MeSH adsorbed on amorphous SiO2 with 4.1 OH per nm², coverage 0.69 per nm², intact / HSE06-D3//r²SCAN+rVV10 (remark: the same calculation in r2SCAN+rVV10 missed its lab check; one small patch, and a learned potential made the glass; the surface is metastable, as it has a lower form) / adsorption energy, defined as E(adsorbate/surface) − E(surface) − E(free adsorbate) -0.72 eV